First-principles data

compound & system & functional & remark & result \\
\hline
Ge(111) with a single hydrogen atom chemisorbed on each first-layer germanium atom & etch step (*Ge)3Ge(OCH3) + H2O(g) → (*Ge)2Ge(OCH3)(OH) + *GeH (H2O breaking the Ge-Ge back bond), 1.25 nm² surface cell & r2SCAN+rVV10 & - & change in surface-normal dipole per cell at the TS vs. the pre-reaction surface (outward positive) 0.18 e Å; Hirshfeld partial charge on the reacting oxygen in the transition state -0.20 e; Hirshfeld partial charge on the reacting hydrogen in the transition state 0.01 e; Δμz per cell (surface with adsorbed products − initial surface, z pointing out of the surface) 0.15 e Å \\
α-cristobalite SiO2(101) with 4.9 single silanols per nm² & reaction Mg-O-H* + ZnEt2 → Mg-O-ZnEt* + C2H6 (next cycle's ligand exchange; following O-H* + MgCp2 → O-Mg(C5H5)* + CpH and then O-Mg(C5H5)* + H2O → O-Mg(OH)* + CpH; the grafted Mg is bonded to two O and one OH of the surface), 1.63 nm² cell & r2SCAN+rVV10 & other bonds change too; the starting surface has a lower form & out-of-plane dipole moment change per cell from the starting surface to the transition state (outward positive) 0.22 e Å; top of the slab's occupied states referenced to vacuum after the step once any gaseous product has left -5.99 eV; energy of the slab's lowest unoccupied state relative to the vacuum level after reaction and removal of any gas-phase product -1.37 eV; net change over the step in the simulation cell's out-of-plane dipole (positive outwards, initial surface to final surface, any gas-phase product removed) 0.27 e Å \\
Si(110) with a single fluorine atom chemisorbed on each first-layer silicon atom & etch step F2(g) → F (on the site's neighbour Si) + F (on the site's own Si), with the surface's Si-Si parted (the first reaction of F2 near the Si-Si back bond of (*Si)(*SiF)2SiF), 1.25 nm² surface cell & r2SCAN+rVV10 & - & change in surface-normal dipole per cell at the TS vs. the pre-reaction surface (outward positive) -0.06 e Å; Δμz per cell (surface with adsorbed products − initial surface, z pointing out of the surface) -0.03 e Å \\